Compound & Symmetry & Case & Functional & Remark & Result \\
\hline
(101) face of alpha-cristobalite SiO$_{2}$ carrying 4.9 hydroxyls per square nanometre as single silanols & - & N atom (in C4H12NO3Si; bonded to H, C and Si; accepting an H bond from O, donating an H bond to O) of the adsorbed product of the step O-SiH2(NHtBu)* + O3 → O-SiH(NHtBu)(OOOH)* (earlier: SiH2(NHtBu)2 binds at O-H and loses NHtBu as tBuNH2), coverage 0.61 × 10¹⁴ cm⁻² & r2SCAN on r2SCAN+rVV10 geometries & the product may have lower forms & Bader charge of N (ground state) -1.56 e; Bader charge of N (with the core hole, counting its charge) -1.37 e; adsorbate's gain of Bader electrons with the core hole (which overstates the charge transfer) 0.16 \\
Ru(0001) with one hcp-bound O atom per four top-layer Ru atoms (2×2 periodicity) & - & N atom (bonded to 2 C and Si) of intact adsorbed SiH2(NEt2)2, coverage 0.57 × 10¹⁴ cm⁻² & r2SCAN on r2SCAN+rVV10 geometries & partly dissociated, with a bond stretched by over 18%; at best metastable, as a reacted form is lower; a bond of the surface opens & Bader charge of N (ground state) -1.56 e; Bader charge of N (with the core hole, counting its charge) -1.35 e; adsorbate's gain of Bader electrons with the core hole (which overstates the charge transfer) 0.57 \\
bare (10-10)-oriented β-Si$_{3}$N$_{4}$ surface & - & surface N atom (bonded to 2 Si, and to Hf of the adsorbate; level with the adsorbate-free surface's top heavy atom) beside reacted Hf(NMe2)4 (split into C6H17HfN3 (on N and Si), H (on N) and C2H6N (on Si)), coverage 0.76 × 10¹⁴ cm⁻² & r2SCAN on r2SCAN+rVV10 geometries & other products may be lower & Bader charge of N (ground state) -2.09 e; Bader charge of N (with the core hole, counting its charge) -1.61 e \\
amorphous SiO2 between TiN(001) electrodes with 1.7 more O per nm² & - & N atom (bonded to 1 Si at 1.72 Å and 5 Ti at 2.16 to 2.66 Å; 3.0 Å from the defect's centre; 0.5 Å outside the electrode's outer plane) at an N vacancy (in the electrode's outer plane) in a stack & r2SCAN meta-GGA & one small model of the interface & Bader charge of N (ground state) -2.12 e \\
wurtzite gallium(III) nitride & - & Sc incorporated on the Ga sublattice next to H in an interstitial position, defect charge of +1 & r2SCAN meta-GGA & - & Bader charge of N (mean over 2 atoms 3.4 Å from the defect's centre) -1.62 e; Bader charge of Ga (mean over 3 atoms 4.0 Å from the defect's centre) 1.61 e \\
θ-TaN(0001), with a full layer of NH in the places of the next N & - & N atom (in Cl3H2NTa; bonded to 2 H and Ta; accepting an H bond from N) of the adsorbed product of the step N-TaCl4* + NH2 → N-TaCl3(NH2)* + Cl (earlier: TaCl5 binds at N-H and loses Cl as HCl), coverage 1.12 per nm² & r2SCAN on r2SCAN+rVV10 geometries & an idealized termination; the product may have lower forms & Bader charge of N (ground state) -1.33 e; Bader charge of N (with the core hole, counting its charge) -1.24 e; adsorbate's gain of Bader electrons with the core hole (which overstates the charge transfer) 0.69 \\
clean TiN(100) surface & - & N atom (in C6H14N; bonded to 2 C, and to Ti of the surface) of the adsorbed product of the step SiH3(NiPr2) → SiH3* + NiPr2*, coverage 0.86 × 10¹⁴ cm⁻² & r2SCAN on r2SCAN+rVV10 geometries & the product may have lower forms & Bader charge of N (ground state) -1.19 e; Bader charge of N (with the core hole, counting its charge) -1.17 e; adsorbate's gain of Bader electrons with the core hole (which overstates the charge transfer) 0.56 \\
c-boron nitride & - & Si incorporated on the B sublattice next to a vacancy on the B sublattice, defect charge of -2 & r2SCAN meta-GGA & - & Bader charge of N (one atom 1.1 Å from the defect's centre) -2.24 e; Bader charge of N (mean over 2 atoms 2.1 Å from the defect's centre, the lower in value of 2 sorts there) -2.26 e; Bader charge of N (mean over 2 atoms 2.1 Å from the defect's centre, the higher in value of 2 sorts there) -2.20 e; Bader charge of B (one atom 2.2 Å from the defect's centre) 2.21 e; Bader charge of N (mean over 2 atoms 2.8 Å from the defect's centre) -2.23 e; Bader charge of B (mean over 2 atoms 2.8 Å from the defect's centre) 2.20 e \\
wurtzite aluminum nitride & P6$_{3}$mc & Al-on-N antisite defect, charge +4, atom: N with 5 Al at 1.93 to 2.07 Å, 2.1 Å from the defect & r2SCAN meta-GGA & metastable, as the same atoms form a lower defect & Bader charge of N (ground state) -2.47 e; change in the Bader charge of N (from the perfect crystal) -0.07 e \\
TiN(001)/m-ZrO$_{2}$(010)/TiN(001) stack with 5.5 extra O atoms per nm² & - & N atom (bonded to 6 Ti at 2.09 to 2.14 Å; 3.1 Å from the defect's centre; 4.3 Å into the electrode from the electrode's outer plane) at an N vacancy (4.3 Å into the electrode from the electrode's outer plane) in a stack & r2SCAN meta-GGA & one small model of the interface & Bader charge of N (ground state) -1.87 e \\
hydroxylated m-ZrO$_{2}$(-111) at a bridging OH coverage of 4.5 nm⁻² & - & N atom (bonded to 3 F, and to Zr of the surface) of intact adsorbed NF3, coverage 0.75 × 10¹⁴ cm⁻² & r2SCAN on r2SCAN+rVV10 geometries & at best metastable, as a reacted form is lower & Bader charge of N (ground state) 0.86 e \\
ZrSiO4 & I41/amd & N on O's site next to a vacancy of O, charge -1, atom: N with 1 Si at 1.67 Å and 2 Zr at 2.04 to 2.12 Å, part of the defect & r2SCAN meta-GGA & - & Bader charge of N (ground state) -1.89 e \\
TiN(111)–monoclinic HfO$_{2}$(001)–TiN(111) sandwich structure & - & added N atom (bonded to 3 Ti at 2.11 to 2.34 Å and 2 Hf at 2.14 to 2.17 Å; 1.4 Å outside the electrode's outer plane) at interstitial N (1.4 Å outside the electrode's outer plane) in a stack & r2SCAN meta-GGA & one small model of the interface & Bader charge of N (ground state) -1.85 e \\
excess nitrogen atom in a-MoN & - & one cell, ground-state site, nearest neighbors Mo at 2.08, 2.10, 2.10, 2.19, 2.26 and 2.34 Å & r2SCAN meta-GGA & a learned potential made the glass & Bader charge of N -1.49 e; rough partial volume of N 3.1 Å³; largest displacement of a host atom (one of N) 0.26 Å \\